Crystal	Space group	Method	Result
tetragonal ScLaAs	P4/nmm	r2SCAN+rVV10	lanthanum 5d occupation number per atom 2.2; normalized first moment of the occupied La 5d projected density of states about EF -1.98 eV; lanthanum 4f occupation number per atom 0.1; normalized first moment of the occupied La 4f projected density of states about EF -1.71 eV; scandium 3d occupation number per atom 1.9; normalized first moment of the occupied Sc 3d projected density of states about EF -1.46 eV
tetragonal FeMnYB2	I-4m2	r2SCAN meta-GGA	yttrium 4d occupation number per atom 2.0; normalized first moment of the occupied Y 4d projected density of states about EF -3.13 eV; manganese 3d occupation number per atom 5.8; normalized first moment of the occupied Mn 3d projected density of states about EF -2.38 eV; iron 3d occupation number per atom 6.7; normalized first moment of the occupied Fe 3d projected density of states about EF -2.59 eV
orthorhombic SnIn2Pd2RhY3	Amm2	r2SCAN meta-GGA	indium 5s occupation number per atom 1.1; normalized first moment of the occupied In 5s projected density of states about EF -5.83 eV; indium 5p occupation number per atom 2.2; normalized first moment of the occupied In 5p projected density of states about EF -2.32 eV; tin 5s occupation number per atom 1.3; normalized first moment of the occupied Sn 5s projected density of states about EF -7.84 eV
orthorhombic Cu2Bi5K3S10	Pnnm	r2SCAN+rVV10	potassium 3p occupation number per atom 6.0; VBM-referenced center of mass of the occupied K 3p partial DOS -13.82 eV; bismuth 6s occupation number per atom 2.0; VBM-referenced center of mass of the occupied Bi 6s partial DOS -10.56 eV; bismuth 6p occupation number per atom 2.2; copper 3d occupation number per atom 9.8
orthorhombic Al4Au3Y2Si2	Cmmm	r2SCAN meta-GGA	yttrium 4d occupation number per atom 2.2; normalized first moment of the occupied Y 4d projected density of states about EF -2.50 eV; gold 5d occupation number per atom 9.5; normalized first moment of the occupied Au 5d projected density of states about EF -6.13 eV; aluminum 3p occupation number per atom 2.3; normalized first moment of the occupied Al 3p projected density of states about EF -3.81 eV
YPtIn2	Cmcm	r2SCAN meta-GGA	yttrium 4d occupation number per atom 2.0; normalized first moment of the occupied Y 4d projected density of states about EF -2.43 eV; platinum 5d occupation number per atom 9.0; normalized first moment of the occupied Pt 5d projected density of states about EF -3.50 eV; indium 5s occupation number per atom 1.1; normalized first moment of the occupied In 5s projected density of states about EF -6.17 eV
La4RhAu3	Pmm2	r2SCAN meta-GGA	lanthanum 5d occupation number per atom 2.2; normalized first moment of the occupied La 5d projected density of states about EF -2.23 eV; lanthanum 4f occupation number per atom 0.2; normalized first moment of the occupied La 4f projected density of states about EF -2.18 eV; rhodium 4d occupation number per atom 8.4; normalized first moment of the occupied Rh 4d projected density of states about EF -2.37 eV
monoclinic SnIn2Br2Cl2	C2/m	r2SCAN+rVV10	indium 5s occupation number per atom 1.9; VBM-referenced center of mass of the occupied In 5s partial DOS -2.68 eV; indium 5p occupation number per atom 0.8; tin 5s occupation number per atom 1.9; VBM-referenced center of mass of the occupied Sn 5s partial DOS -5.22 eV; tin 5p occupation number per atom 1.4
monoclinic Ga3Ir2Sc2Ge	Cm	r2SCAN meta-GGA	gallium 4p occupation number per atom 2.3; normalized first moment of the occupied Ga 4p projected density of states about EF -3.52 eV; germanium 4s occupation number per atom 1.3; normalized first moment of the occupied Ge 4s projected density of states about EF -9.37 eV; germanium 4p occupation number per atom 2.9; normalized first moment of the occupied Ge 4p projected density of states about EF -3.91 eV
KSb2F7	P21/c	r2SCAN+rVV10	potassium 3p occupation number per atom 6.0; VBM-referenced center of mass of the occupied K 3p partial DOS -10.51 eV; antimony 5s occupation number per atom 1.6; VBM-referenced center of mass of the occupied Sb 5s partial DOS -5.12 eV; antimony 5p occupation number per atom 1.2; VBM-referenced center of mass of the occupied Sb 5p partial DOS -3.69 eV
tetragonal ZnBa2N2	I4/mmm	r2SCAN meta-GGA	barium 5p occupation number per atom 6.0; VBM-referenced center of mass of the occupied Ba 5p partial DOS -12.53 eV; zinc 3d occupation number per atom 9.9; VBM-referenced center of mass of the occupied Zn 3d partial DOS -6.89 eV; nitrogen 2p occupation number per atom 4.7; VBM-referenced center of mass of the occupied N 2p partial DOS -1.47 eV
tetragonal RhCuCaF6	P42nm	r2SCAN meta-GGA	copper 3d occupation number per atom 9.7; VBM-referenced center of mass of the occupied Cu 3d partial DOS -0.55 eV; rhodium 4d occupation number per atom 7.2; VBM-referenced center of mass of the occupied Rh 4d partial DOS -2.92 eV; fluorine 2p occupation number per atom 5.7; VBM-referenced center of mass of the occupied F 2p partial DOS -6.08 eV